PBEsol gives Bi12HfO20 [No. 197] (+2.4% isotropic strain within the (001) plane) a calculated band gap of 2.14 eV.
rVV10 predicts that V2PdAuNi8 [No. 115] has a density of states within about 0.4 eV of the Fermi level of 1.042 states/eV per atom.
GAM predicts that Ag2CdSiSSe3 [No. 8] has a formation energy of -0.34 eV per atom.
MACE-MPA-0 (machine-learned potential) predicts that ZnAl2SnO6 [No. 146] has a formation energy of -2.37 eV per atom.
r²SCAN predicts that NbCo3B2 [No. 191] has a density of states within about 0.2 eV of the Fermi level of 0.471 states/eV per atom.
PBEsol gives CaAl2As2 [P63/mmc] (on the lattice of CaTl2As2) a shear modulus (Hill average) of 26.68 GPa, a Young's modulus (Hill average) of 58.31 GPa, an elastic constant C11 of 61.74 GPa, an elastic constant C12 of 5.33 GPa, an elastic constant C13 of 4.22 GPa and an elastic constant C33 of 63.83 GPa.
HSE06 predicts that Ga5NP4 [Imm2] has a calculated smallest direct gap of 1.174 eV.
HSE06 gives Co3PdMn2 [No. 38] (remark: doubtful: it includes the strain energy of another functional's geometry) a formation energy of 0.27 eV per atom.